Computed values

When ilmenite lithium niobate (+0.5% biaxial strain parallel to (0001)) is calculated with HSE06+BSE, the Eb (lowest direct exciton) is 1.002 eV, the E_opt (first bright exciton) is 4.508 eV and the refractive index at 589 nm including excitonic effects is 2.216. In the lab, unstrained LiNbO3 (R3c) shows a refractive index of 2.286 (single crystal, n0).
When Ba₂LaNbO₆ (space group R-3, #148) (-0.8% biaxial strain parallel to (0001)) is calculated with HSE06+BSE (remark: doubtful), the Eb (lowest direct exciton) is 0.672 eV, the E_opt (first bright exciton) is 4.305 eV and the refractive index at 589 nm including excitonic effects is 2.234.